Simulation summary

amorphous Al2O3, reaction Al-O + H2S → Al-SH + H-O of one molecule with one Al-O bond, at one 1.77 Å bond picked for a low transition state, with the attacked Al bonded to 4 O, and the leaving O to 3 Al at angles of 91° and 138° to the bond, with the molecule beside it, before it reacts by r²SCAN+rVV10 (remark: a learned potential made the glass) → interatomic distance from the attacked Al center to the leaving-group O 1.80 Å, Al–S distance (attacked atom to the molecule's S) 2.57 Å, distance between the S of the molecule and the transferred H 1.34 Å, O···H distance (leaving atom to transferred atom) 2.18 Å
HfAl2O5 (amorphous), reaction Al-O + H2O → Al-OH + H-O of one molecule with one Al-O bond, at one 1.73 Å bond picked for a low transition state and for a low product, with the attacked Al bonded to 4 O, and the leaving O to 3 Al at angles of 116° and 125° to the bond, in the product by r²SCAN+rVV10 (remark: a learned potential made the glass; other bonds change too; the molecule falls apart with next to no barrier; the attacked bond doesn't fully break) → interatomic distance from the attacked Al center to the leaving-group O 1.82 Å, Al–O distance (attacked atom to the molecule's O) 1.82 Å, distance between the O of the molecule and the transferred H 2.57 Å, O···H distance (leaving atom to transferred atom) 0.97 Å